DFT results

near-interfacial Si DB (three back bonds to C) with added O in a stack of SiO2 on {0001}-oriented 4H-SiC, 0.8 Å from the SiO2/4H-SiC(0001) Si-face interface (interface 1), on the 4H-SiC side | HISS (remark: one site in one model; a lower structure may be missing; the passivant also bonds to other atoms; the defect moves or rebonds away from this site; the same calculation in HSE06 missed its lab check) | thermodynamic charge-state transition energy (+1/-1) measured from the valence band top of 4H-SiC 0.91 eV